Calculated properties

compound	space group	system	method	remark	result
Cd2Zn3Se2Te3	R3m	-	PBEsol+U	doubtful: the gap is so narrow that the bands may be inverted	hole conductivity effective mass (directional harmonic mean) 0.196 m0
AuCuGa$_2$O$_4$	No. 187	-	DFT (PBEsol)	doubtful: the gap is so narrow that the bands may be inverted	hole conductivity effective mass (directional harmonic mean) 0.415 m0
MgPb3Sn2Te6	C2/m	at 4 GPa	DFT (PBEsol)	-	volume per atom 29.2 A^3/atom
LaAuO2	R-3m	-	r2SCAN+D4	-	average high-frequency dielectric constant 4.750; direction-averaged n(0) 2.179; linear birefringence (e-ray index minus o-ray index) -0.020
K2NiF4-type calcium orthosilicate	-	+3% shear, axes [001] and [100]	r2SCAN meta-GGA	-	lowest zone-center optical phonon frequency (negative if imaginary) 201.4 cm^-1
MgCd5Te6	C222	+3% shear strain between [010] and [001]	r2SCAN meta-GGA	-	calculated direct gap E$_g$,dir 1.375 eV
ZrSnSe4	C2/m	-	r2SCAN+rVV10	-	D$_{calc}$ 5.553 g/cm³; average nearest-neighbour interatomic distance 2.693 Å; a 13.94 Å; b lattice parameter 3.796 Å; c 6.690 Å; lattice parameter β (conventional cell) 117.3 deg
ScAl$_4$N$_5$	No. 119	-	r2SCAN meta-GGA	-	electron effective mass 0.50 m0
RbKAuAs	No. 40	-	DFT (PBEsol)	without LO-TO splitting	highest Γ-point phonon frequency 212 cm^-1
Na$_2$BaP$_2$	No. 139	-	DFT (PBEsol)	-	formation energy per atom -0.62 eV atom⁻¹
Zr$_2$SbP	No. 194	-	rSCAN	-	average DOS within approximately ±0.2 eV of the Fermi level 0.245 states/eV per atom
Zr$_2$CoIr$_3$In$_2$	No. 21	+2% isotropic strain within the (010) plane	DFT (PBEsol)	-	average DOS within approximately ±0.2 eV of the Fermi level 0.403 states/eV per atom; strain energy E$_s$ 9.221 meV per atom; ⟨σ$_∥$⟩ (tension positive) 3.960 GPa